First-principles data

| formula | symmetry | case | method | result |
|---|---|---|---|---|
| La2C3 | I-43d | r2SCAN structure | LAK | specific Sharvin conductance, (001) plane 0.147 ×10¹⁵ S/m²; specific Sharvin conductance, (110) plane 0.146 ×10¹⁵ S/m²; specific Sharvin conductance, (111) plane 0.146 ×10¹⁵ S/m² |
| Cl$_{6}$NSc$_{4}$ | Pbam | DFT-r2SCAN optimised structure, c$_{0}$ < a$_{0}$ < b$_{0}$ | PBEsol | specific Sharvin conductance, (001) plane 0.278 ×10¹⁵ S/m²; specific Sharvin conductance, (100) plane 0.0442 ×10¹⁵ S/m²; specific Sharvin conductance, (010) plane 0.0438 ×10¹⁵ S/m²; specific Sharvin conductance, (110) plane 0.0416 ×10¹⁵ S/m²; specific Sharvin conductance, (101) plane 0.266 ×10¹⁵ S/m²; specific Sharvin conductance, (011) plane 0.266 ×10¹⁵ S/m² |